compound	symmetry	functional	result	observed
Sr3NiH2O3	P4/mbm	r2SCAN meta-GGA	mass density 5.23 g/cm3; energy above the convex hull of competing phases 45 meV/atom; atomisation energy per atom 4.55 eV per atom	-
Cr3Si-type Nb₃Sb	-	r2SCAN meta-GGA	mass density 9.03 g/cm3; energy above the convex hull of competing phases -140 meV/atom; atomisation energy per atom 5.82 eV per atom; electronic DOS g(EF) 0.33 per eV per atom	density = 9.126 g/cm³ (β-W)